DFT results

Q: What does HSE06 give for Co1 K5 O2 Po1 (P4/mmm)?
A: The theoretical energy gap between occupied and unoccupied states is 1.972 eV and the largest atomic spin magnetic moment is 1.912 μB.

Task: estimate the HSE06 result for the point defect V(O)[0] (site 12 of 12) in Bi3 Fe3 O12 Pb1 Ti1 (P1) (40-atom supercell) (remark: not the ground state).
Answer: theoretical energy gap between occupied and unoccupied states 0.443 eV, total spin moment m_s of the cell 28 μB and largest atomic spin magnetic moment 3.992 μB